Simulation summary

With optB88-vdW, we obtain for PtPdSr₂As₂ in Pc, monoclinic a computed energy band gap of 0.00 eV.